Simulation summary

At the DFT-HSE06 level, Zr$_{6}$GeSb$_{2}$ (space group P$\bar{6}$2m, hexagonal) (P$\bar{6}$2m configuration, 42% heteroatomic pairs) (remark: doubtful: it includes the strain energy of another functional's geometry) shows an energy relative to the P$\bar{6}$2m ordering with 50% unlike pairs of 81.22 meV atom⁻¹.
At the r²SCAN+SOC level, Hf6SnBi2 (space group P-62c) (remark: doubtful: it includes the strain energy of another functional's geometry) shows an energy relative to the P$\bar{6}$2m ordering with 50% unlike pairs of 33.93 meV atom⁻¹.
According to LAK, CoAl$_{6}$Ge$_{2}$ (space group P$\bar{6}$, hexagonal) (remark: doubtful: it includes the strain energy of another functional's geometry) has an energy relative to the P$\bar{6}$2m ordering with 50% unlike pairs of 94.55 meV atom⁻¹.
At the DFT-PBEsol level, Hf6GeAs2 (space group P-6) shows an energy relative to the P$\bar{6}$2m ordering with 50% unlike pairs of 1.654 meV atom⁻¹.
At the DFT-HSE06 level, Mg6MnAs2 (space group P3) (remark: doubtful: it includes the strain energy of another functional's geometry) shows an energy relative to the P$\bar{6}$2m ordering with 50% unlike pairs of 45.97 meV atom⁻¹.